Computed values

Formula, Space group, System, Method, Remark, Result
oP10-FeB4, -, "(0 1 0) surface plane, 7.9 Å film", WC, -, work function 5.8 eV
ordered Mg0.8Cd0.2Se, Cm, "neutral antisite cadmium on the magnesium sublattice (Cd_Mg) (site 3 of 4), 30-atom cell", r²SCAN, -, mean outward shift of the defect site's first shell of neighbours 0.077 Å; largest shift of a host atom 0.085 Å
Au4Ag, R-3m, -, PET-OMat-S (machine-learned potential), -, shear modulus (Hill average) 10.68 GPa; Young's modulus (Hill average) 31.15 GPa; elastic constant C11 141.6 GPa; elastic constant C12 118.6 GPa; elastic constant C13 111.6 GPa; elastic constant C33 147.3 GPa
TeSe, P4/mmm, -, PBE+D4, -, formation energy 0.0 eV per atom
RuCuAl2, P4/mmm, "(1 1 0) surface plane, 8.7 Å film", PBEsol, -, density of states within about 0.2 eV of the Fermi level 0.443 states/eV per atom
LaCd, -, "(110) surface slab, about 11 Å thick, with Hg for the outermost Cd", LDA, -, work function 3.2 eV
Mn2IrAu, P4/mmm, -, PBEsol, not the ground state, magnetic moment 1.7 μB per atom
ZrTaC2, P4/mmm, "(110) surface, 6.9 Å film", PBE, -, work function 3.3 eV
ordered Si0.5Ge0.5, C2/m, "neutral antisite germanium on the silicon sublattice (Ge_Si) (site 1 of 3), 36-atom cell, Si-rich", SevenNet-0 (machine-learned potential), -, formation energy 0.0 eV
CsAgO, I4/mmm, "neutral antisite cesium on the silver sublattice (Cs_Ag), 36-atom cell", B3LYP, -, computed widest gap near the Fermi level 2.945 eV; computed gap between filled and empty levels 2.945 eV
InGaBAs3, P3m1, "neutral In-on-Ga antisite, 24-atom cell", r²SCAN, -, density of states within about 0.4 eV of the Fermi level 0.042 states/eV per atom
GaAl2Bi3, Imm2, "(0 1 0) surface plane, 6.7 Å film", revPBE, -, work function 4.1 eV
AlBN2, R3m, "(11-20) surface plane, 5.7 Å film", HSE06@PBE, -, computed smallest direct gap 4.128 eV
YZrCl2, -, "neutral zirconium monovacancy (V_Zr) in a sheet, 36-atom cell", PBE, -, work function 4.7 eV
ordered Mo0.5W0.5S2, -, "neutral tungsten monovacancy (V_W) in a sheet, 36-atom cell", PBEsol, -, height between the outermost atoms 3.138 Å; mean outward shift of the defect site's first shell of neighbours 0.035 Å; largest shift of a host atom 0.051 Å
Cd2TeSe, P-4m2, -, PBEsol, -, density 5.750 g/cm³; mean distance to the nearest neighbour 2.695 Å; mean distance from Te to its 4 nearest neighbours 2.788 Å; mean distance from Se to its 4 nearest neighbours 2.664 Å